Calculated properties

1. clean Si(100)-p(2×2) asymmetric-dimer surface after addition of 10.2 Cl/nm², one impact of a neutral 25 eV Kr atom, θ_i = 0°, b = 1.55 Å from Cl at −0.7 Å and 1.81 Å from Cl at −1.9 Å relative to the top, T_slab = 0 K, depth positive below the host's top atom and negative above: r2SCAN molecular dynamics (remark: one trajectory, not a mean) total kinetic energy of the slab atoms after 1.3 fs 0.00 eV, total kinetic energy of the slab atoms after 9.8 fs 0.00 eV, total kinetic energy of the slab atoms after 18.4 fs 0.01 eV, total kinetic energy of the slab atoms after 27.2 fs 0.26 eV, total kinetic energy of the slab atoms after 34.7 fs 1.59 eV, total kinetic energy of the slab atoms after 36.7 fs 2.20 eV
2. Cu at a symmetric tilt GB (Σ11, GB plane (113), rotation axis [1-10]) in Mo (bcc), areal solute density 1.01 atoms/nm²: RPBE (remark: the same calculation in r2SCAN missed its lab check) strongest-binding-site segregation energy, relative to the most stable site in bulk Mo (negative if bound) -0.87 eV
3. reaction IrCp(CO)2* + O* → IrCp(CO)* + CO2* on Ir(111) precovered with 5.0 O per nm², simulation cell of 1.61 nm² in the surface plane: r2SCAN+rVV10//rev-vdW-DF2 (remark: the same calculation in rev-vdW-DF2 missed its lab check on clean surfaces' barriers; an adsorbate's ring lies on the surface, and has nearly left its metal) activation energy E_a (reference: reactants adsorbed separately) 1.87 eV
4. IrSi [Pnma], Zn on Ir's site: optB86b-vdW on r2SCAN geometries (remark: not checked against measurements) solution energy of Zn relative to bulk Zn and bulk Ir 0.84 eV
5. NiCl2(10-14) slab, reaction Ni(NH2)2* → Ni vacancy + Ni(NH2)2(g) at a top Ni atom (originally bonded to 5 Cl), lateral cell area of 1.44 nm²: RPBE//r2SCAN+rVV10 (remark: not checked against measurements; another spin state is close in energy; its electronic state is in doubt) energy cost of releasing the etch product from the surface into the gas phase 1.81 eV
6. surface dissociation step CH3CHCHC* + * → CH3CCHC* + H* on Co/Si-terminated CoSi2(110): r2SCAN+rVV10//rev-vdW-DF2 (remark: not checked against measurements) Δ_rE for separately adsorbed species 0.12 eV
7. monoclinic HfO2, pair made of fluorine incorporated on the oxygen sublattice and lutetium incorporated on the hafnium sublattice, charge -1, spin 1/2, on the O site with 3 Hf at a mean 2.08 Å, about C1 symmetry, nucleus: Lu with 6 O at 2.14 to 2.32 Å and 1 F at 2.23 Å, part of the defect, 4.22 Å from the atom with the most spin: r2SCAN on HSE06 geometries integrated spin magnetization in the atom's Voronoi volume 0.000 electrons
8. cubic Y2O3, pair made of aluminum incorporated on the yttrium sublattice and an oxygen vacancy, charge +1, C1 symmetry, local vibrational mode: the only one, mainly a stretch of O-Al: r²SCAN (remark: may lie within the host's longitudinal optical band) fractional contribution to the kinetic energy of the mode from one oxygen atom located 1.83 Å from the defect aluminum 0.31, fraction of the mode's kinetic energy localized on the defect's Al atom 0.16, squared amplitude of the normalized mass-weighted eigenvector on an O atom close to the defect 0.15
9. RhSi [Pnma], gold diffusion via vacancies, at a Rh lattice site with a paired Rh vacancy, cell axes ordered b < a < c, rich limits bounded by the pure elements or by spontaneously forming vacancies, no competing compounds included: optB86b-vdW on r2SCAN geometries (remark: the same calculation in r2SCAN missed its lab check; an upper bound; diffusion in real samples may be far faster) E_a for diffusion, equilibrium c_v, Rh-rich 5.36 eV, E_a for diffusion, equilibrium c_v, Si-rich 3.79 eV
10. OH-terminated monoclinic ZrO2(001) (7.5 bridging OH nm⁻²), gain peak (mostly the antisymmetric C-H stretch of CH3 bonded to Si) in the infrared difference spectrum (after less before, reacting groups only, field normal to the surface, 20 cm-1 line width) of the step O-H* + SiMe3(NMe2) → O-SiMe3* + HNMe2, lateral cell size 1.1 nm²: r2SCAN+rVV10 (remark: not checked against measurements; the product may have lower forms) integrated absorption intensity A gained per cell, as for one IR line of equal height 19 km/mol
11. AlN(10-10), with one OH on each top Al and one H on each top N, band of the antisymmetric Al-N stretch of NH bonded to three Al (one mode per cell) at the reacting site after the step O-H* + HfCl4 → O-HfCl3* + HCl, 0.9 nm² cell: PBEsol (remark: not checked against measurements; the product may have lower forms) IR intensity per cell from the dynamic dipole normal to the surface 1.2 km/mol
12. bilayer of PtSSe (Se-Pt-S from the bottom) on PtSSe (S-Pt-Se from the bottom) sliding from AbC AcB to AbC BaC stacking, stacking listed bottom to top, anions in uppercase: r2SCAN+rVV10 (remark: not checked against measurements) shear domain wall energy (Frenkel-Kontorova model) 0.836 eV/nm, E_DW (tensile wall, FK model) 1.385 eV/nm, domain wall (DW) width (tensile type, Frenkel-Kontorova estimate) 5.70 nm